LaIrGaN (P4/nmm) | DFT-r2SCAN | elastic constant C11: 175 GPa | elastic constant C12: 98.6 GPa | elastic constant C13: 129 GPa | elastic constant C33: 243 GPa | elastic constant C44: 44.9 GPa | elastic constant C66: 62.7 GPa
Ba6N2Te3 (R-3c) | r²SCAN+rVV10 | 5p-projected electron count per Ba site in the occupied bands: 6.0 | barycentre of the filled part of the Ba 5p band referenced to the valence band edge Ev: -12.74 eV | 2p-projected electron count per N site in the occupied bands: 4.7 | barycentre of the filled part of the N 2p band referenced to the valence band edge Ev: -0.42 eV | 5s-projected electron count per Te site in the occupied bands: 1.9 | barycentre of the filled part of the Te 5s band referenced to the valence band edge Ev: -10.02 eV
tetragonal B1 Bi2 Ti4 (I4/m) | DFT-r2SCAN | elastic constant C11: 159 GPa | elastic constant C12: 38.0 GPa | elastic constant C13: 53.8 GPa | elastic constant C33: 158 GPa | elastic constant C44: 50.7 GPa | elastic constant C66: 49.8 GPa
cubic Au1 Hf3 (Pm-3n) | DFT-r2SCAN | formation energy from the elements: -0.29 eV per atom